First-principles data

## Y3Mn2Ge7 (space group P2/m), neutral vacant germanium site (site 3 of 4), relative to the pure elements, supercell of 24 atoms
PBEsol results
defect formation energy: 2.07 eV

## ordered AlP0.875As0.125 (space group Amm2), neutral interstitial arsenic, relative to the pure elements, supercell of 32 atoms
PBEsol results
remark: doubtful
defect formation energy: 3.40 eV

## In2GaAsSb2 (space group P-4m2), neutral gallium-on-indium antisite defect (site 1 of 2), relative to the pure elements, supercell of 24 atoms
MACE-MPA-0 (machine-learned potential) results
defect formation energy: -0.07 eV

## PdCuAl2 (space group P4/mmm), neutral Pd vacancy, 32-atom cell, from the pure elements
HSE06 results
remark: doubtful: it includes the strain energy of another functional's geometry
defect formation energy: 2.17 eV

## Ba2TiTaO6 (space group Fm-3m), neutral vacant barium site, relative to the pure elements, supercell of 40 atoms
rev-vdW-DF2 results
remark: doubtful: it includes the strain energy of another functional's geometry
defect formation energy: 3.74 eV

## vacancy-ordered double perovskite Rb2TeI6 (space group P4/mnc), neutral I-on-Te antisite, 36-atom cell, from the pure elements
PBEsol results
defect formation energy: 1.73 eV

## TiNb2Ru6Al3 (space group I4/mmm), neutral ruthenium-on-niobium antisite defect, relative to the pure elements, supercell of 24 atoms
rev-vdW-DF2 results
remark: doubtful: it includes the strain energy of another functional's geometry
defect formation energy: 2.19 eV

## Zr4SnSe5Te5 (space group P3m1), neutral Sn-on-Te antisite (site 4 of 5), 45-atom cell, from the pure elements
rVV10 results
defect formation energy: 2.19 eV

## YSc3Cu4 (space group P4/mmm), neutral yttrium-on-scandium antisite defect (site 1 of 3), relative to the pure elements, supercell of 32 atoms
r²SCAN+SOC results
defect formation energy: 0.30 eV

## MgAg5Zn2 (space group I4/mcm), neutral vacant zinc site, relative to the pure elements, supercell of 32 atoms
BLYP results
remark: doubtful: it includes the strain energy of another functional's geometry
defect formation energy: -0.41 eV

## ZrNb2MoS8 (space group P3m1), neutral Mo-on-S antisite (site 4 of 8), 36-atom cell, from the pure elements
rVV10 results
remark: doubtful: a label or description may not fit the structure that was computed
defect formation energy: 3.60 eV

## NaSrTa2O6 (space group Cmmm), neutral vacant oxygen site (site 2 of 3), relative to the pure elements, supercell of 30 atoms
r²SCAN results
defect formation energy: 6.92 eV

## Mg12PdIn3 (space group P4/mmm), neutral vacant magnesium site (site 2 of 5), relative to the pure elements, supercell of 32 atoms
r²SCAN results
defect formation energy: 0.76 eV

## Hf2ZrRh (space group P4/mmm), neutral interstitial zirconium, relative to the pure elements, supercell of 32 atoms
r²SCAN results
defect formation energy: 3.74 eV

## ordered Cs0.5Na0.5MgSb (space group P4mm), neutral vacant sodium site, relative to the pure elements, supercell of 24 atoms
PET-MAD-S 1.6 (machine-learned potential) results
defect formation energy: 1.20 eV

## Bi2Te2S (space group P-1), neutral S vacancy, 30-atom cell, from the pure elements
HSE06 results
remark: doubtful: it includes the strain energy of another functional's geometry
defect formation energy: 1.20 eV